Simulation summary

r²SCAN predicts that the (11-26)[1-100] symmetric tilt grain boundary in hcp Hf (remark: a lower structure may exist) has a radius of the largest interstitial hole, to the nearest nucleus of 2.36 Å.